DFT results

am-InGaZnO4, O atom (bonded to 2 In and 2 Zn; 2.62 Å from the defect) at an O vacancy (charge +2; the missing O was bonded to 1 In, 2 Ga and 1 Zn; nearest metals Ga at 2.2 Å, Ga at 2.2 Å, In at 2.3 Å, Zn at 2.7 Å and In at 3.3 Å); LAK on r2SCAN geometries (remark: such values missed their lab check; a learned potential made the glass); ¹⁷O C_Q: 1.43 MHz